We ran DFT-r2SCAN on La3Pd7Ga4 (C2/m, no. 12) and found that its number of 5d electrons per lanthanum atom in filled states is 2.1, its EF-referenced center of mass of the occupied La 5d partial DOS is -2.81 eV, its number of 4f electrons per lanthanum atom in filled states is 0.2, its EF-referenced center of mass of the occupied La 4f partial DOS is -2.17 eV, its number of 4d electrons per palladium atom in filled states is 9.2 and its EF-referenced center of mass of the occupied Pd 4d partial DOS is -3.24 eV. We ran DFT-r2SCAN on RbTiSbO4 (P21/m, no. 11) and found that its number of 4p electrons per rubidium atom in filled states is 6.0, its centroid of the occupied Rb 4p PDOS (E_VBM = 0) is -9.51 eV, its number of 3d electrons per titanium atom in filled states is 2.1, its centroid of the occupied Ti 3d PDOS (E_VBM = 0) is -2.98 eV, its number of 5s electrons per antimony atom in filled states is 1.4 and its centroid of the occupied Sb 5s PDOS (E_VBM = 0) is -5.77 eV. When Y2Ga4Al3 (Cmce, no. 64) is calculated with DFT-r2SCAN, the number of 3p electrons per aluminum atom in filled states is 2.1 and the EF-referenced center of mass of the occupied Al 3p partial DOS is -4.02 eV. We ran DFT-r2SCAN on KTlF4 (P31) and found that its number of 2p electrons per fluorine atom in filled states is 5.6 and its centroid of the occupied F 2p PDOS (E_VBM = 0) is -1.12 eV. When Y3NiN (Cmcm, no. 63) is calculated with DFT-r2SCAN, the number of 4d electrons per yttrium atom in filled states is 1.9, the EF-referenced center of mass of the occupied Y 4d partial DOS is -1.87 eV, the number of 3d electrons per nickel atom in filled states is 8.9, the EF-referenced center of mass of the occupied Ni 3d partial DOS is -1.80 eV, the number of 2p electrons per nitrogen atom in filled states is 4.2 and the EF-referenced center of mass of the occupied N 2p partial DOS is -3.32 eV. When Sc3Rh4 (R-3, no. 148) is calculated with DFT-r2SCAN, the number of 3d electrons per scandium atom in filled states is 1.8, the EF-referenced center of mass of the occupied Sc 3d partial DOS is -2.55 eV, the number of 4d electrons per rhodium atom in filled states is 8.4 and the EF-referenced center of mass of the occupied Rh 4d partial DOS is -2.51 eV. When YbPtIn4 (Cmcm) is calculated with DFT-r2SCAN, the number of 5s electrons per indium atom in filled states is 1.0, the EF-referenced center of mass of the occupied In 5s partial DOS is -5.72 eV, the number of 5p electrons per indium atom in filled states is 2.0 and the EF-referenced center of mass of the occupied In 5p partial DOS is -3.32 eV. We ran DFT-r2SCAN on ScMg2Ru (P4mm, no. 99) and found that its number of 3d electrons per scandium atom in filled states is 1.9, its EF-referenced center of mass of the occupied Sc 3d partial DOS is -1.66 eV, its number of 4d electrons per ruthenium atom in filled states is 7.8 and its EF-referenced center of mass of the occupied Ru 4d partial DOS is -1.74 eV. We ran DFT-r2SCAN on La2Au3Sn6 (Cmcm) and found that its number of 5d electrons per lanthanum atom in filled states is 2.3, its EF-referenced center of mass of the occupied La 5d partial DOS is -2.45 eV, its number of 4f electrons per lanthanum atom in filled states is 0.2, its EF-referenced center of mass of the occupied La 4f partial DOS is -1.70 eV, its number of 5d electrons per gold atom in filled states is 9.6 and its EF-referenced center of mass of the occupied Au 5d partial DOS is -5.02 eV. We ran r2SCAN+rVV10 on Gd4Te3Se4 (C2/m, no. 12) and found that its number of 5d electrons per gadolinium atom in filled states is 1.9, its number of 4f electrons per gadolinium atom in filled states is 7.1, its centroid of the occupied Gd 4f PDOS (E_VBM = 0) is -4.65 eV, its number of 5s electrons per tellurium atom in filled states is 1.8, its centroid of the occupied Te 5s PDOS (E_VBM = 0) is -10.25 eV and its number of 5p electrons per tellurium atom in filled states is 4.4. When La3NiCu3 (Imm2, no. 44) is calculated with DFT-r2SCAN, the number of 3d electrons per copper atom in filled states is 9.7 and the EF-referenced center of mass of the occupied Cu 3d partial DOS is -3.23 eV. When BaSr2Pt7B2 (R-3m, no. 166) is calculated with DFT-r2SCAN, the number of 5p electrons per barium atom in filled states is 5.9, the EF-referenced center of mass of the occupied Ba 5p partial DOS is -13.42 eV, the number of 5d electrons per platinum atom in filled states is 9.1, the EF-referenced center of mass of the occupied Pt 5d partial DOS is -3.53 eV, the number of 2p electrons per boron atom in filled states is 2.6 and the EF-referenced center of mass of the occupied B 2p partial DOS is -5.13 eV. We ran DFT-r2SCAN on Li3Pa2PuSe6 (C2/m) and found that its number of 6d electrons per protactinium atom in filled states is 2.5, its number of 5f electrons per protactinium atom in filled states is 1.8, its centroid of the occupied Pa 5f PDOS (E_VBM = 0) is -1.08 eV, its number of 6d electrons per plutonium atom in filled states is 2.0, its number of 5f electrons per plutonium atom in filled states is 5.5 and its centroid of the occupied Pu 5f PDOS (E_VBM = 0) is -0.76 eV. We ran r2SCAN+U on NaVO(AsO4) (P21/c) and found that its number of 3d electrons per vanadium atom in filled states is 2.9, its centroid of the occupied V 3d PDOS (E_VBM = 0) is -3.33 eV, its number of 4s electrons per arsenic atom in filled states is 0.5, its centroid of the occupied As 4s PDOS (E_VBM = 0) is -9.62 eV, its number of 4p electrons per arsenic atom in filled states is 1.2 and its centroid of the occupied As 4p PDOS (E_VBM = 0) is -6.01 eV. We ran DFT-r2SCAN on Er2OS2 (P21/c) and found that its number of 5d electrons per erbium atom in filled states is 1.6, its centroid of the occupied Er 5d PDOS (E_VBM = 0) is -3.37 eV, its number of 2p electrons per oxygen atom in filled states is 4.9, its centroid of the occupied O 2p PDOS (E_VBM = 0) is -3.28 eV, its number of 3p electrons per sulfur atom in filled states is 4.8 and its centroid of the occupied S 3p PDOS (E_VBM = 0) is -1.83 eV. We ran r2SCAN+U on Li2BaMnV2O8 (P-3, no. 147) and found that its number of 5p electrons per barium atom in filled states is 5.9, its centroid of the occupied Ba 5p PDOS (E_VBM = 0) is -11.52 eV, its number of 3d electrons per manganese atom in filled states is 5.1, its centroid of the occupied Mn 3d PDOS (E_VBM = 0) is -2.13 eV, its number of 3d electrons per vanadium atom in filled states is 3.0 and its centroid of the occupied V 3d PDOS (E_VBM = 0) is -4.24 eV. We ran DFT-r2SCAN on La2Pt4In3Sn (P-4m2, no. 115) and found that its number of 5p electrons per tin atom in filled states is 2.7 and its EF-referenced center of mass of the occupied Sn 5p partial DOS is -3.26 eV. We ran r2SCAN+rVV10 on RbCaYBr6 (P-31c, no. 163) and found that its number of 4p electrons per rubidium atom in filled states is 6.0, its centroid of the occupied Rb 4p PDOS (E_VBM = 0) is -8.69 eV, its number of 4d electrons per yttrium atom in filled states is 1.7, its number of 4p electrons per bromine atom in filled states is 5.6 and its centroid of the occupied Br 4p PDOS (E_VBM = 0) is -0.94 eV. We ran DFT-r2SCAN on Sc2IrSi2 (C2/m, no. 12) and found that its number of 3d electrons per scandium atom in filled states is 1.9, its EF-referenced center of mass of the occupied Sc 3d partial DOS is -2.17 eV, its number of 5d electrons per iridium atom in filled states is 8.1, its EF-referenced center of mass of the occupied Ir 5d partial DOS is -3.65 eV, its number of 3p electrons per silicon atom in filled states is 3.1 and its EF-referenced center of mass of the occupied Si 3p partial DOS is -3.66 eV. We ran DFT-r2SCAN on BaCa2ZnF8 (P-1, no. 2) and found that its number of 5p electrons per barium atom in filled states is 5.9, its centroid of the occupied Ba 5p PDOS (E_VBM = 0) is -9.02 eV, its number of 3d electrons per zinc atom in filled states is 9.9, its centroid of the occupied Zn 3d PDOS (E_VBM = 0) is -3.11 eV, its number of 2p electrons per fluorine atom in filled states is 5.8 and its centroid of the occupied F 2p PDOS (E_VBM = 0) is -1.93 eV. We ran r2SCAN+rVV10 on Cs2Li2PuTe4 (C2/m) and found that its number of 5p electrons per cesium atom in filled states is 6.0, its centroid of the occupied Cs 5p PDOS (E_VBM = 0) is -8.25 eV, its number of 6d electrons per plutonium atom in filled states is 2.4, its number of 5f electrons per plutonium atom in filled states is 5.2, its centroid of the occupied Pu 5f PDOS (E_VBM = 0) is -1.21 eV and its number of 5s electrons per tellurium atom in filled states is 1.7. When LiTlNpSe3 (Cmcm, no. 63) is calculated with r2SCAN+rVV10, the number of 4p electrons per selenium atom in filled states is 4.5 and the centroid of the occupied Se 4p PDOS (E_VBM = 0) is -1.83 eV. We ran DFT-r2SCAN on MgZr6Zn2 (C2/m, no. 12) and found that its number of 4d electrons per zirconium atom in filled states is 3.2, its EF-referenced center of mass of the occupied Zr 4d partial DOS is -1.49 eV, its number of 3d electrons per zinc atom in filled states is 9.9 and its EF-referenced center of mass of the occupied Zn 3d partial DOS is -7.36 eV. When Ni14GeSb (P4/mmm) is calculated with DFT-r2SCAN, the number of 3d electrons per nickel atom in filled states is 8.8, the EF-referenced center of mass of the occupied Ni 3d partial DOS is -2.23 eV, the number of 4s electrons per germanium atom in filled states is 1.5, the EF-referenced center of mass of the occupied Ge 4s partial DOS is -9.79 eV, the number of 4p electrons per germanium atom in filled states is 3.2 and the EF-referenced center of mass of the occupied Ge 4p partial DOS is -4.81 eV.